{"compound": "adsorbed OH on Ir(111) with preadsorbed CH₂CHCH₂ at 2.9 per nm²", "system": "surface cell area 1.03 nm²", "method": "rev-vdW-DF2", "minimum adsorbate–surface O–Ir distance [Å]": 2.01, "O-H bond length of the adsorbed species [Å]": 0.97}